Simulation summary

The reaction N2H4(g) → NH2* + NH2* (dissociative adsorption; NH2 goes to the Al adatom and NH2 to the N rest atom) at an adatom and the nearest rest atom (bare Al and bare N) on 2×2 Al adatom structure of clean AlN(000-1) (1.00 nm² cell) was studied in r2SCAN+rVV10, where its new N-Al bond length in the product equals 1.79 Å and its length of the newly formed N-N bond in the product equals 1.49 Å.